Task: estimate the BLYP result for Ba2HfZrSi2O10 (P-1).
Answer: calculated E_g 4.29 eV

Task: estimate the evGW0@PBEsol result for SrPb4Se5 (Immm).
Answer: calculated E_g 1.28 eV

Q: What does HSE06 give for the Ta-Cr compound Ta3Cr (P4/mmm)?
A: The calculated E_g is 0.00 eV.

Q: What does HSE06 give for silver cadmium gallium telluride (AgCd2GaTe4) (I-42m)?
A: The calculated E_g is 1.35 eV.

Task: estimate the HSE06 result for strontium cadmium oxide (SrCdO2) (P4/mmm) (on the lattice of SrCaO2).
Answer: calculated E_g 1.20 eV

Q: What does PBEsol give for scandium gallium aluminum nitride (ScGaAl2N4) (Cmmm) (at 4 GPa)?
A: The calculated E_g is 2.07 eV.

Q: What does mBEEF give for the Sr-Pd-Ag compound SrPdAg (P-6m2)?
A: The calculated E_g is 0.00 eV.

Task: estimate the PBEsol result for vanadium molybdenum nitride (VMoN2) (Pnnm) (on the lattice of NbMoN2).
Answer: calculated E_g 0.00 eV

Task: estimate the LDA result for SrPtF (R-3m).
Answer: calculated E_g 0.00 eV

Q: What does HSE06 give for CrMo2S2Se4 (P3m1) (-3% biaxial strain in the (0001) plane, other dimensions held) (remark: not the ground state; doubtful)?
A: The calculated E_g is 0.21 eV.

Q: What does PBEsol give for AlGaIn2P3Sb (Cm)?
A: The calculated E_g is 0.24 eV.

Q: What does r2SCANh give for AlGa3BP5 (R3m) (-0.75% uniaxial strain along [11-20])?
A: The calculated E_g is 1.56 eV.